Computed values

Task: estimate the DFT (PBE) result for CoGa$_{9}$Ni$_{2}$Sm$_{2}$ in Cmcm.
Answer: volume 16 Å³/atom

Q: What does DFT (PBEsol) give for Mg$_{2}$N$_{2}$Sr in P4mm?
A: The elastic stiffness c33 is 147.0 GPa, the elastic stiffness c44 is 6.92 GPa and the Poisson's ratio (Voigt–Reuss–Hill average) is 0.326.

Q: What does r2SCAN meta-GGA give for GaIn$_{2}$P$_{3}$ in I$\bar{4}$m2 (-3% biaxial strain parallel to (001), zero out-of-plane strain)?
A: The total energy per atom referenced to zero strain is 23.75 meV per atom and the average of the two in-plane principal stresses (tension taken as positive) is -5.631 GPa.

Q: What does GFN1-xTB (tight binding) give for beta-N$_{4}$Si$_{3}$ in P6$_{3}$/m (-1.5% uniaxial deformation along [0001])?
A: The harmonic mean of the directional hole effective masses is 1.740 m_e, the total energy per atom referenced to zero strain is 2.642 meV per atom and the σ$_{uniaxial}$ (tensile > 0) is -5.006 GPa.